Crystal & Case & Method & Remark & Stable charge state at the VBM of GaN [e] & Lowest-energy charge state with the Fermi level at the GaN CBM [e] \\
\hline
H interstitial near the Al$_{2}$SiO$_{5}$/GaN(0001) interface & 2.5 Å into the amorphous Al2SiO5 from interface 1, the Ga face, (0001), of GaN against Al2SiO5, bonded to 1 O at charge +1, bonded to 1 Al + 1 Si at charge -1 & HISS & one site in one model; shallow levels aren't counted; includes a wider rearrangement of the stack & 1 & -1 \\
N vacancy near the Si$_{3}$N$_{4}$/GaN interface, polar faces of GaN & 1.4 Å inside the a-Si$_{3}$N$_{4}$ layer, measured from interface 2 with the N-face (000-1) of GaN & HISS & one site in one model; shallow levels aren't counted & 1 & -1 \\
a Ga vacancy near the interface of pseudomorphic Al0.25Ga0.75N on GaN(0001) & 3.5 Å into the Al0.25Ga0.75N from interface 2, the N face, (000-1), of GaN against Al0.25Ga0.75N, at a site bonded to 4 N & TASK & one site in one model; shallow levels aren't counted & 0.00 & -3 \\
H interstitial near the HfO$_{2}$/GaN(0001) interface & 1.3 Å into amorphous HfO$_{2}$ from interface 1, Ga face (0001) of GaN against HfO$_{2}$, bonded to 1 O at charge +1 and to 2 Hf at charge -1 & hybrid DFT (HSE06) & one site in one model; shallow levels aren't counted; includes a wider rearrangement of the stack & 1 & -1 \\